With PBE, we obtain for a (11-20)-oriented WC-type NbN surface (5.9 Å thick film) an E_vac − E_F of 3.96 eV. In the lab, NbN (phase not stated) shows a work function of 3.92 eV. Calculations on Rb4B4Se5S7 (space group P1) with MS2 (remark: doubtful: it includes the strain energy of another functional's geometry) yield an enthalpy of formation of -0.77 eV per atom. With PET-MAD-S 1.6 (machine-learned potential), we obtain for Te(Sb) in Al3PAsSb (space group Cm) (sublattice concentration 1/6) a substitution energy of -0.57 eV. With PET-OMat-S (machine-learned potential), we obtain for N(i) (q = 0) in Zr2HfN3 (space group P2/m) (24-atom supercell, referenced to the pure elements) a formation energy E_f of 2.93 eV. Calculations on As(S) (site 1 of 6) in ZnCdS2 (space group P3m1) (16.7% As substitution) with PBEsol yield a lattice parameter a of 3.922 angstrom, a c-axis lattice parameter of 20.06 angstrom, a ⟨d⟩ from the doped site to its 4 NNs of 2.472 angstrom and a volume change per atom of 2.036 %. Calculations on CoAl2 (space group P-3m1) with PBEsol yield a lattice parameter a of 2.760 angstrom, a c-axis lattice parameter of 6.057 angstrom, a crystal density of 4.691 g/cc, an average nearest-neighbor distance ⟨d_NN⟩ of 2.428 angstrom and a mean bond length at the Co site for 6-fold coordination of 2.428 angstrom. With LDA, we obtain for VTa3Se8 (space group C2/m) a N(E) within ~0.4 eV of E_F of 0.444 states/eV per atom. Calculations on a (11-20)-oriented Al2NP surface (space group P3m1) (5.2 Å thick film) with PBE yield an average nearest-neighbor distance ⟨d_NN⟩ of 1.973 angstrom, a film thickness t from the outermost nuclear positions of 4.351 angstrom and a shortest interatomic contact of 1.814 angstrom. With LDA, we obtain for a (100)-oriented Zn4CdSe5 surface (space group I-4m2) (8.0 Å thick film) an average nearest-neighbor distance ⟨d_NN⟩ of 2.397 angstrom, a film thickness t from the outermost nuclear positions of 6.564 angstrom and a shortest interatomic contact of 2.367 angstrom. Calculations on a (11-20)-oriented MgSiN2 surface (space group P3m1) (9.3 Å thick film) with PBEsol yield an E_vac − E_VBM of 4.71 eV. Calculations on Cu(Ni) in hexagonal close-packed Ni (4.17% Cu substitution) with r²SCAN yield a N(E) within ~0.4 eV of E_F of 1.400 states/eV per atom, a DOS spin polarization near E_F of -78.18 %, a cell spin magnetic moment of 16.15 μ_B and a largest atomic spin magnetic moment of 0.785 μ_B. Calculations on S(i) (q = 0) in Zn4SSe2Te (space group P3m1) (32-atom supercell, referenced to the pure elements) with PBE yield a formation energy E_f of 1.40 eV.